Compound & System & Theory & Remark & Zr 3d5/2 binding energy shift relative to the substrate peak [eV] \\
\hline
hydroxylated monoclinic ZrO2(-111), with 4.5 bridging OH per nm² & surface Zr atom (bonded to 6 O, and to C of the adsorbate; 1.6 Å below the adsorbate-free surface's top heavy atom) beside intact adsorbed hexafluorobutadiene, coverage 0.75 per nm² & HSE06 ΔSCF on r²SCAN+rVV10 geometries & its lab check passed, but had no case like this; less sure for a transition metal in a compound & -0.47 \\